LDA run on hexagonal ZnC (space group P63/mmc) finished: electronic density of states near the Fermi level (within about 0.4 eV) = 0.140 states/eV per atom